First-principles data

## rearranged form of fluorinated monoclinic HfO2(-111), with F, after replacing 3.1 O per nm² by 2 F each, reaction O(surface) + F2(g) → 2 F(surface) + 1/2 O2(g), 1.31 nm² cell
r²SCAN+rVV10 results
remark: not checked against measurements; a rebuilt layer, which a real surface needn't reach
mean energy of reaction for building up this coverage from zero: -4.52 eV

## pair of neutral V and Tl atoms in vacuum, lowest state found, referenced to the free atoms
scalar-relativistic ωB97M-V results
remark: not checked against measurements
V(r = 0.7 Å): 763.4 eV
V(r = 0.8 Å): 453.4 eV
V(r = 0.9 Å): 281.7 eV

## bare W(110), FC6H4NH2 adsorbed, 1.13 nm² cell
optB88-vdW//r²SCAN+rVV10 results
remark: not checked against measurements
molecular adsorption energy (negative if bound): -2.78 eV

## amorphous Si₃N₄ (NH₂: 4.3 nm⁻², NH: 4.3 nm⁻²), N atom (in C6H18HfN3; bonded to 2 C and Hf; N-C 1.45 Å, N-Hf 2.07 Å) of the adsorbed product of the step N-H* + Hf(NMe2)4 → N-Hf(NMe2)3* + HNMe2, areal coverage of 0.86 per square nanometer
r²SCAN ΔSCF on r²SCAN+rVV10 geometries results
remark: not checked against measurements; one small patch, and a learned potential made the glass; the surface is metastable, as it has a lower form; the product may have lower forms
N 1s binding energy shift relative to N bonded to 2 C and one Hf in gas-phase TDMAH: -1.10 eV
initial-state N 1s CLS vs N bonded to 2 C and Hf in Hf(NMe2)4(g): -0.23 eV
final-state contribution to the N 1s binding energy shift relative to N bonded to 2 C and Hf in gas-phase Hf(NMe2)4: -0.87 eV

## Al₂MgO₄ spinel [Fd3̄m], interstitial nitrogen atom (Nᵢ)
hybrid DFT (HSE06) results
remark: a lower state may be missing; a further charge may be stable; this method missed its lab check
maximum stable charge state: 3 e
lowest thermodynamically stable charge state: -3 e

## Rh(cod) adsorbed on Rh(111) precovered with 4.0 N per nm², 1.01 nm² cell, cod: 1,5-cyclooctadiene
rev-vdW-DF2 results
shortest Rh-Rh bond length at the adsorbate/surface interface: 2.70 angstrom
longest Rh–C bond in the adsorbed species: 2.21 angstrom
longest C–C bond in the adsorbed species: 1.54 angstrom

## hydroxylated α-Al2O3(0001), with 15.3 bridging OH per nm², reaction O-H* + AlCl3 → O-AlCl2* + HCl (first ligand exchange), 1.37 nm² cell
transition-state theory on RPBE//r²SCAN+rVV10 results
remark: r2SCAN+rVV10 missed its lab check on barriers; the products lie above the transition state
log10 k_ads→TS (k in s⁻¹) at 100 °C: 0.8
log10 k_ads→TS (k in s⁻¹) at 200 °C: 3.4
log10 k_ads→TS (k in s⁻¹) at 300 °C: 5.1
log10 k_ads→TS (k in s⁻¹) at 400 °C: 6.3

## amorphous multicomponent oxide with In, Ga and Zn cations in a mole ratio of 3:1:1, O atom (bonded to 3 In at 2.09 to 2.21 Å), no defects, quench #4
DFT (r2SCAN) results
remark: such values missed their lab check; a learned potential made the glass; the sign means little, as η is near 1
¹⁷O quadrupole coupling constant (C_Q): 1.62 MHz
quadrupolar asymmetry: 0.99

## vacuum-separated ZrO₂ (1̄11) slab containing 5 cation layers and constructed from the monoclinic structure (space group P21/c), 6 H₂O adsorbed on each surface per 44 Å² cell
one-shot HSE06 on r²SCAN+rVV10 orbitals and geometries results
remark: this method missed its lab check; some molecules are loosely bound and turn easily; sensitive to the arrangement of H; the k-mesh can miss a band edge
E_vac − E_VBM(bulk) averaged over both surfaces: 7.03 eV

## MgF2(110), top Mg atom (originally bonded to 5 F) carrying 2 HCOO (the surface has 2 F fewer), 1.58 nm² cell
r²SCAN+rVV10 results
remark: a state may be metastable
net Bader charge on the Mg atom: 1.79 e
Σq_Bader over the ligands: -1.75 e
outward displacement Δz of the magnesium atom: 0.13 angstrom
smallest bond length linking the magnesium atom to the surface: 1.99 angstrom
CN of Mg to the surface (remaining bonds, excluding ligands): 4

## cubic Tl₃Ca [Pm3̄m], r2SCAN-relaxed structure
DFT-PBEsol results
vF (Fermi-surface average): 10.5 ×10⁵ m/s

## pair of neutral Fe and Sn atoms in vacuum, head-on impact, CM-frame energies, lowest electronic state obtained
scalar-relativistic ωB97M-V results
remark: not checked against measurements
distance of closest approach at 1000 eV: 0.614 angstrom
distance of closest approach at 3000 eV: 0.4393 angstrom

## gas-phase reaction Al(CH3CH(CH3)O)(CH3)2 → Al(CH3)3 + CH3CHO
PBE0-D3(BJ) results
remark: not checked against measurements
reaction enthalpy at 298 K: 179.9 kJ/mol
molar reaction entropy at 298 K, 1 bar: 181 J/(mol K)

## gaseous Mo(EtCp)(CO)⁺, triplet, cation of: carbonyl(ethylcyclopentadienyl)molybdenum
ωB97X-D3(BJ) results
shortest Mo–C bond length (central atom to ligand): 2.043 angstrom
max. central atom-ligand distance d(Mo-C): 2.304 angstrom
C-Mo-EtCp angle: 114 degrees

## Ti2AlC [P63/mmc], B trapped at a vacancy of C, B next to 6 Ti
DFT (r2SCAN) results
remark: rough, from a coarse k-mesh
relaxation volume: 2.7 Å³

## amorphous In-Zn oxide (In:Zn = 1:5), Zn atom (neighbours O at 1.89, 1.92 and 1.96 Å; nearest metal Zn at 2.75 Å; 1.67 Å from the defect) at an O vacancy (charge +1; the missing O was bonded to 1 In and 3 Zn; nearest metals Zn at 1.3 Å, Zn at 1.7 Å, Zn at 2.3 Å, In at 2.6 Å and Zn at 3.3 Å)
LAK on r²SCAN geometries results
remark: a learned potential made the glass; it may ionize in a larger cell; this form is never the stable one in HSE06
integrated s spin density within the atom's PAW sphere: 0.045 electrons
p contribution to the atom's net spin in its projector augmented-wave (PAW) sphere: 0.054 electrons
on-site d spin population (PAW sphere): 0.008 electrons

## the gas-phase protolysis WOCl4 + (CH3)3CNH2 → WO((CH3)3CNH)Cl3 + HCl
PW6B95-D3(BJ)//ωB97X-D3(BJ) results
remark: the same calculation in ωB97M-V missed its lab check on transition metals' reaction enthalpies
enthalpy of reaction at 298 K: -18.0 kJ/mol

## free-standing (111) slab of polar orthorhombic (Pca21) Hf₀.₅Zr₀.₅O₂ with 5 cation layers, 3 H₂O adsorbed per side and 1 H⁺ moved to the negative side from the positive side for every 45 Å², alternately stacked Hf and Zr planes, polar direction parallel to c
r²SCAN+rVV10 results
remark: not checked against measurements; sensitive to the arrangement of H; the k-mesh can miss a band edge
χ (bulk CBM, P⁺ surface): 2.53 eV
electron affinity from the bulk CBM at the negative polar surface: 1.54 eV

## gaseous butyrolactone, name: γ-butyrolactone
ωB97X-D3(BJ) results
minimum C-O bond length: 1.195 angstrom
largest carbon–oxygen bond length: 1.437 angstrom
shortest C–C bond: 1.520 angstrom
bond length r_max(C–C): 1.530 angstrom
minimum C-H bond length: 1.088 angstrom
largest carbon–hydrogen bond length: 1.094 angstrom

## self-trapped holes (a peroxide at charge +2) in amorphous InGaZnO4, on atoms within a few Å of an O site at the top of the valence band, originally bonded to Ga at 1.87 Å, Zn at 1.94 Å, Zn at 2.07 Å
DFT (r2SCAN) results
remark: a learned potential made the glass; not checked against measurements, and a related check on crystals missed; one site in one model; the holes would rather be in the valence band
E_CBM - E(2+/0): 1.37 eV
E(2+/0) - E_VBM: -0.01 eV

## polar orthorhombic (Pca21) HfO2 with Gd on 6.25% of the cation sites and F on 3.12% of the anion sites, stress-free, one quasi-random Hf30Gd2O62F2 cell, single domain, axis 1 the long one and 3 along the polarization as counted from fluorite
r²SCAN+rVV10 results
clamped-ion piezoelectric coefficient e33: 0.59 C m⁻²
internal-strain part of the piezoelectric stress constant e33: -1.95 C m⁻²
elastic constant C33 without internal-strain relaxation: 445 GPa

## electron-attachment-induced cleavage of vapor-phase SiFBr₃ into neutral SiFBr₂ and the atomic bromine anion
B2GP-PLYP-D3(BJ)//ωB97X-D3(BJ) results
remark: not checked against measurements
0 K thermochemical threshold energy: 0.64 eV

## (011̄2) InF₃ surface, reaction In(NMe2)3* → In vacancy + In(NMe2)3(g) at a top In atom (originally bonded to 6 F), in-plane supercell area: 1.17 nm2
RPBE//r²SCAN+rVV10 results
remark: not checked against measurements; a state may be metastable
E_des(etch product): 2.14 eV

## gas-phase reaction SiF2I2 → SiF2 + I2
RPBE//PBE0-D3(BJ) results
remark: the same calculation in ωB97M-V missed its lab check on main-group barriers
one-step enthalpy of activation, 298 K: 273.8 kJ/mol

## Re impurity at the bcc Mo Σ7 (321)[1̄11] symmetric tilt GB, 1 solute atom per 0.93 nm²
DFT-PBEsol results
remark: only its sign in r2SCAN was checked against measurements
Rice-Wang strengthening energy per solute atom (positive = strengthening, negative = embrittling), solute left at its as-cleaved site: 0.38 eV

## orthorhombic Sn₆Au₄K [Fddd], r²SCAN geometry, a < b < c setting
hybrid DFT (HSE06) results
vF (Fermi-surface average): 7.75 ×10⁵ m/s

## amorphous In-Ga-Zn oxide (In:Ga:Zn = 1:3:2), O atom (bonded to 2 Ga and 2 Zn; 2.81 Å from the defect) at interstitial H (charge -1; as H on metal; nearest metals Zn at 1.6 Å, In at 2.1 Å, Ga at 2.4 Å, Ga at 3.1 Å and Ga at 3.2 Å)
HSE06 on r²SCAN geometries results
remark: such values missed their lab check; a learned potential made the glass; usually not the lowest form at this charge; includes a lasting rearrangement of the glass
¹⁷O quadrupole coupling constant (C_Q): -3.02 MHz

## pair of neutral Br and Rb atoms in vacuum, CM-frame energies, classical scattering off the repulsive wall of the lowest electronic state found
scalar-relativistic MP2 results
remark: not checked against measurements
σm at 100 eV: 4.93 Å²
σm at 300 eV: 2.90 Å²
σm at 1000 eV: 1.50 Å²

## clean Co(0001) surface, MoF6 adsorbed, 0.84 nm² periodic slab model
optB88-vdW//r²SCAN+rVV10 results
remark: not checked against measurements
molecular adsorption energy (negative if bound): -1.43 eV

## gaseous Nb(N(CH3)2)I4
ωB97X-D3(BJ) results
dipole moment: 4.67 D

## gaseous Mo(CO)2(NH3), name: amminedicarbonylmolybdenum
r²SCAN-D4//ωB97X-D3(BJ) results
remark: a ground state's spin is unsure
electronic energy difference (triplet minus singlet): -0.01 eV

## the gas-phase reaction ReCl3 → ReCl2 + Cl
a collision-limit estimate on r²SCAN-D4//PBE0-D3(BJ) results
remark: not checked against measurements; a ground state's spin is unsure
upper limit of log10 k∞ (k∞ in s⁻¹) at 200 °C: -21.3
upper limit of log10 k∞ (k∞ in s⁻¹) at 300 °C: -14.9
upper limit of log10 k∞ (k∞ in s⁻¹) at 400 °C: -10.4